Calculated properties

Task: estimate the RPBE result for rhombohedral CrFeO6Sc2 (space group R3).
Answer: net moment 0.20 μB per atom

Q: What does rSCAN give for hexagonal AgCu2In2Ni (space group P-6m2) (under an applied pressure of 4.5 GPa)?
A: The density of states within about 0.2 eV of the Fermi level is 0.300 states/eV per atom.